Simulation summary

r²SCAN+rVV10 gives cubic indium oxide an elongation of the Wulff shape of 1, a flatness of the equilibrium crystal habit of 1, an average surface energy γ<sub>avg</sub> of the Wulff particle of 1.21 J/m2, a formation energy at a particle size of 5 nm of -1.772 eV/atom and a Wulff shape sphericity Ψ of 0.86.